At the DFT-r2SCAN level, Na2LiNb3O6 [Cm] (remark: doubtful) shows an average electron effective mass of 1.31 mₑ.
According to PBEsol+D3(BJ), AgHgPTe4 [No. 7] has an average electron effective mass of 0.07 mₑ.
According to DFT-PBEsol, Cu2InAlTe2Se2 [No. 1] has an average electron effective mass of 0.05 mₑ.
According to DFT-PBEsol, MgAl2Se2S2 [No. 3] has an average electron effective mass of 0.27 mₑ.
At the DFT (LDA) level, Y2Tl2SSe3 [No. 156] shows an average electron effective mass of 0.42 mₑ.
According to r2SCAN+rVV10, Al2Ga2Sb3P [Cmm2] has an average electron effective mass of 0.15 mₑ.
According to GLLB-SC, Sr2CdPbS4 [No. 10] has an average electron effective mass of 0.32 mₑ.
At the DFT-HSE06 level, ScGaAl2N4 [No. 10] shows an average electron effective mass of 0.30 mₑ.
At the DFT-PBEsol level, AgInGa4Te4Se4 [No. 111] shows an average electron effective mass of 0.07 mₑ.
According to MS2, LiYPtSn [No. 216] (remark: doubtful) has an average electron effective mass of 1.07 mₑ.
According to DFT (LDA), Ba2SeH2 [No. 139] has an average electron effective mass of 0.47 mₑ.
At the r2SCAN+D3(BJ) level, BeO2 [No. 205] shows an average electron effective mass of 1.71 mₑ.